First-principles data

silicon (100)-(2×1) with a single chlorine on each dimer atom, etch step Cl(g) → Cl (on its neighbour Si), with none of the surface's bonds parted (the first reaction of Cl• near the C-Si back bond of (*Si)2(*SiCl)CCl; C in place of the reacting Si atom), 1.18 nm² cell | r2SCAN+rVV10 (remark: a structure isn't fully relaxed; its electronic state is in doubt; the etchant has already bound at the start; the saddle may be that of another motion) | ΔE_ZPE for the forward barrier, taken from the beginning of the path -0.03 eV
otherwise hydrogen-covered, 2×1-reconstructed (001) surface of silicon, reaction Ge2H5* + H* → GeH2* + GeH4(g) (elimination from an adsorbed fragment; the group's GeH3 leaves with the other site's H, and its Ge atom bonds to that site) at the two atoms of one dimer (Ge-Ge2H5 and Ge-H), 2.36 nm² cell | r2SCAN+rVV10 | ZPE correction to the forward activation energy -0.09 eV
amorphous SiO2 with 4.1 OH per nm², etch step (*O)2SiF2 + Cl2(g) → (*O)SiClF2 + *OCl (Cl2 breaking the Si-O back bond; once the site has reacted with 1 HF), at the Si that starts bonded to F at 1.57, F at 1.58, O at 1.60 and O at 1.61 Å, whose 1.60 Å bond breaks, 1.45 nm² cell | r2SCAN+rVV10 (remark: one patch of a glass that a learned potential made; one site of one small amorphous model; the surface is metastable, as it has a lower form) | zero-point contribution to the activation barrier measured from the adsorbed reactant -0.03 eV | zero-point correction to the barrier measured from the separated reactants -0.01 eV | vibrational zero-point correction to ΔE_ads of the unreacted molecule 0.02 eV | change in zero-point energy from the separated reactants to the product 0.00 eV
H/Ge(111), reaction SiCl2(g) + H* → SiHCl2* (insertion in a surface bond) at a surface Ge atom, 1.25 nm² cell | r2SCAN+rVV10 | ZPE contribution to the surface reaction barrier E_a, referenced to the adsorbed reactant 0.00 eV | difference in zero-point energy between the transition state and the separated reactants 0.00 eV | zero-point vibrational contribution to ΔE_ads in the pre-reaction state 0.00 eV | zero-point vibrational energy (ZPVE) correction to the reaction energy of the product relative to the separated reactants 0.08 eV